Formula	Space group	System	Theory	Remark	Formation energy per atom [eV atom⁻¹]	measured
Sn<sub>2</sub>Ge<sub>2</sub>Si<sub>9</sub>C	#8	-	r2SCAN+rVV10+SOC	doubtful: it includes the strain energy of another functional's geometry	0.18	-
Ir<sub>2</sub>Pd<sub>3</sub>	#166	-	HSE06	doubtful: it includes the strain energy of another functional's geometry	0.03	-
TiV3B4	Cm	-	RPA@r2SCAN	-	-0.84	-
Sc<sub>6</sub>C<sub>2</sub>Bi<sub>3</sub>	#139	-	PET-OMat-S (machine-learned potential)	-	-0.62	-
SrGeTeO<sub>6</sub>	#149	-	PBEsol	-	-1.93	-
zircon-type LuVO<sub>4</sub>	-	-	r2SCAN	-	-3.28	-
Ca<sub>3</sub>NbVO<sub>8</sub>	#8	-	r2SCAN	-	-3.12	-
CsRbZn<sub>2</sub>P<sub>2</sub>	#164	-	LDA	doubtful: it includes the strain energy of another functional's geometry	-0.43	-
Co<sub>4</sub>CuAl<sub>5</sub>	#123	-	MACE-MPA-0 (machine-learned potential)	-	-0.53	-
Cs4MgP2	R-3m	-	r2SCAN	-	-0.45	-
CaRh<sub>2</sub>Ge<sub>2</sub>	#139	-	r2SCAN+rVV10	-	-0.87	-
NiMo<sub>3</sub>Al<sub>2</sub>B<sub>4</sub>	#8	-	PBEsol	-	-0.37	-
Li6TaBiO8	Fmm2	-	PBEsol	-	-2.06	-
Ga<sub>2</sub>AlN<sub>2</sub>As	#156	-	PBEsol	-	-0.42	-
Ga3Al2P4Sb	Cm	-	r2SCAN	-	-0.51	-
InSbS<sub>4</sub>	#10	two-dimensional structure, thickness 1 layer	rev-vdW-DF2	-	-0.29	-
ZrSiO4	Pmn21	-	PBEsol	-	-2.87	ZrSiO4 (zircon, I41/amd): formation enthalpy = -2035.5 kJ/mol (298 K, drop solution calorimetry)
Sn2TeSe6	C2/m	sheet, 1 layer	r2SCAN+D3(BJ)	-	-0.21	-
RbAuO	#139	-	r2SCAN	-	-0.94	-
Cs<sub>3</sub>Rb<sub>2</sub>AuBiSb	#160	-	BEEF-vdW	-	-0.46	-
Ga8As5N3	I4/mmm	-	PBEsol	-	0.30	-
Ti4RhPd	P4/mmm	-	r2SCAN+D3(BJ)-ATM	-	-0.56	-
LaYIrGa	#38	-	BLYP	doubtful: it includes the strain energy of another functional's geometry	-0.74	-
RbFeO<sub>6</sub>I	#149	-	rMS-RPBEl	doubtful: it includes the strain energy of another functional's geometry	-0.82	-